Computed values

Crystal, Space group, Case, Method, Remark, Result
I₆RbTa, R3̄m, -, PET-MAD-S 1.6 (machine-learned potential), doubtful: it relaxed to a cell whose proportions differ from the given one's by over 8%; without LO-TO splitting, maximum zone-center phonon frequency (no LO-TO splitting) 164 cm⁻¹
Co₄SnU, F4̄3m, "ε_[111] = +1.5%, uniaxial", DFT-r2SCAN, -, a-axis lattice constant 6.900 angstrom; mass density 11.98 g cm⁻³; mean nearest-neighbor separation 2.544 angstrom; smallest first-neighbour distance of cobalt 2.386 angstrom; largest Co–ligand distance in the first coordination shell 2.496 angstrom; average lateral strain -0.493 %
Cu₄MgTi₃, R3̄m, -, DFT-PBEsol, -, compression modulus 126 GPa
S₄SeSn₈Te₃, C2/m, "ε_[001] = +1%, uniaxial", DFT-PBEsol, -, strain energy 0.437 meV atom⁻¹; σ_uniaxial (tensile > 0) 0.547 GPa